First-principles data

Within r²SCAN+rVV10, a T-phase (P42/nmc) ZrO2 (112) film with 16 layers of metal ions and vacuum on both sides (Miller indices referred to a 3.6 × 3.6 × 5.2 Å cell, clean surface) (remark: not checked against measurements; it may have no barrier to the lower form; only metastable) is found to have a surface energy γ (mean of both faces) of 1.91 J m⁻², a relative energy with the bulk monoclinic (P21/c) phase set to zero of 336.0 meV per cation, an excess energy over the most stable geometry identified for the same slab of 27 meV per cation and an abs(E_vac(top face) − E_vac(bottom face)) of 0.01 eV.
a T-phase (P42/nmc) Hf0.5Zr0.5O2 (100) film with 8 layers of metal ions and vacuum on both sides (indices defined for lattice constants 3.6, 3.6, 5.2 Å, hafnium and zirconium occupying alternate planes, double-sided adsorption with 3 HF per side in a 37 Å² cell) was studied in PBEsol on r²SCAN+rVV10 geometries (remark: not checked against measurements; it may have no barrier to the lower form; only metastable), where its surface energy γ (mean of both faces, relative to the crystal and free HF at 0 K) equals -0.84 J m⁻² and its energy measured from the monoclinic (P21/c) bulk and a reservoir of free HF at 0 K equals -137.5 meV per cation.